Calculated properties

Formula; Case; Theory; Remark; Shortest Mg-C distance from the solute [Å]; Shortest Mg-Ir distance from the solute [Å]; Shortest Mg-Si distance from the solute [Å]; Mg solute charge from Bader analysis [e]; Volume of the Voronoi polyhedron around the Mg solute [Å³]
Mg at the Ir(111)/3C-SiC(111) coincidence interface with Si-terminated SiC; most stable site, solute coverage 1 atom per 0.77 nm², 4:3 coincidence cell, 30° rotation, SiC strained 1.9% and 1.9%; DFT-r2SCAN; an idealized interface, with no sites tried inside the SiC; 2.58; 2.67; 2.82; 1.65; 15.0